Simulation summary

According to PET-MAD-S 1.6 (machine-learned potential), NbAs in I4_1md, tetragonal (ε_biax = +2.4% in the (100) plane, all other strains zero) has an energy relative to the unstrained cell of 20.50 meV/atom and a mean in-plane stress, positive in tension of 7.339 GPa.
According to hybrid DFT (HSE06), Ni3In2Bi in P-6m2, hexagonal (remark: without LO-TO splitting) has a top optical phonon of 233 cm-1.
According to DFT (r2SCAN), Sc4AsP2Bi in P2/m, monoclinic has a density of states within about 0.4 eV of the Fermi level of 0.178 states/eV per atom and a highest zone-centre vibration of the computed cell of 317.9 cm⁻¹.
According to AM05, K2AgSbO4 in I-4 has a theoretical band gap of 0.84 eV.
At the hybrid DFT (HSE06) level, ordered Mg0.5Zn0.5Sr in P4/mmm, tetragonal shows a volume of 33.7 Å³/atom.
According to HSE06+BSE, GeF4 in I-43m has a binding energy of the lowest direct exciton of 3.803 eV, an energy of the lowest bright exciton of 5.413 eV and a refractive index at 589 nm with excitons of 1.416.
According to TM, LaCuO2 in P6_3/mmc, hexagonal has an energy of formation of -2.28 eV/atom.
At the DFT (r2SCAN) level, Hf2B3C in Imm2, orthorhombic shows a density of states within about 0.2 eV of the Fermi level of 0.273 states/eV per atom.
According to hybrid DFT (HSE06), rhombohedral Al4C3 (-1.5% uniaxial deformation along [1-100], cell otherwise fixed) has a theoretical smallest direct gap of 2.909 eV.
At the DFT-PBEsol level, SnGe4 in Imma (+2.4% biaxial strain in the (100) plane) shows a lowest optical phonon at the zone centre (negative if imaginary) of 46.65 cm⁻¹.
At the OFR2 level, Zr2CdN in Cmcm, orthorhombic shows a theoretical band gap of 0.00 eV.
According to hybrid DFT (HSE06), Ga3NSb2 in I-4m2, tetragonal (at the lattice parameters of In3NSb2) has a theoretical band gap of 0.00 eV.